DFT results

Calculations on a W atom (in F5W; bonded to 5 F, and to As of the surface) of the adsorbed product of the step WF6 → WF5* + F* on bare InAs(110) (coverage 0.64 per nm²) with HSE06 ΔSCF on r2SCAN+rVV10 geometries (remark: its lab check passed, but had no case like this; its calibration, in a metal, may not carry over; the product may have lower forms; less sure, as electrons probably drifted into a level that the hole pulls down; less sure for a transition metal in a compound) yield a W 4f7/2 core-level binding energy (CLBE, from the surface's pre-adsorption vacuum level, aligned to one measured peak) of 40.43 eV.